DFT results

Compound	Space group	Case	Method	Average distance from each atom to its closest neighbor [Å]	Height difference between the highest and lowest nuclei in the film [Å]	Minimum interatomic distance [Å]
TaRuCo	P6_3/mmc, No. 194	(10-10) slab, 7.3 Å film	PBEsol	2.404	5.913	2.259